DFT results

Mo substituting for Nb (site 1 of 4) in Nb2AsP (P1) (1 in 12) was studied in DFT-r2SCAN, where its substitution energy equals 1.02 eV.
A substitutional niobium impurity at the zirconium site (NbZr) in Hf2ZrC2 (R-3m) (1 in 7) was studied in DFT-HSE06, where its substitution energy equals 0.37 eV.